HfGeSe (P4/nmm), (100) surface, 7.4 Å film by HSE06 hybrid DFT -> ionization potential 4.60 eV
ZnSe (zinc(II) selenide) (R3m, #160), (11-20) slab, 9.9 Å thick film by r2SCAN meta-GGA -> ionization potential 6.03 eV; vs experiment: ZnSe (F-43m): ionisation energy = 6.76 eV
CdBeSe2 (Pmn2_1, #31), (100) slab, 7.8 Å thick film by r2SCAN+SOC -> ionization potential 6.15 eV
ordered In0.75Ga0.25Te0.125Se0.875, In-site Hg (site 3 of 6) in a sheet, 1/12 substitution by DFT (PBEsol) -> ionization potential 5.60 eV
CuNiF6 (R-3, #148), (11-20) slab, 7.3 Å thick film by r2SCAN+rVV10 (remark: doubtful) -> ionization potential 9.08 eV
RbZnI3 (C2/m), (001) surface, 17.5 Å film by HSE06 hybrid DFT -> ionization potential 6.59 eV
ordered SnS0.5Se1.5 (P2/m, #10), 2D slab, 1-layer-thick film by DFT-LDA (remark: doubtful) -> ionization potential 6.35 eV
AlSiTe (R-3m, #166), 2D slab, 2L by HSE06 hybrid DFT -> ionization potential 5.06 eV
AlBiO3, (001) surface slab, film thickness ~10 Å, plane indexed on the ordered lattice by mBEEF -> ionization potential 6.14 eV
ZnCsAs (C2/m, #12), (010) slab, 10.4 Å thick film by LDA+U -> ionization potential 3.57 eV
ordered Mg0.4Cd0.6S0.2Se0.8 (R3m, #160), (11-20) slab, 8.4 Å thick film by DFT-LDA -> ionization potential 6.10 eV
ZrLaTe3 (C2/m, #12), (110) slab, 7.8 Å thick film by HSE12s -> ionization potential 4.71 eV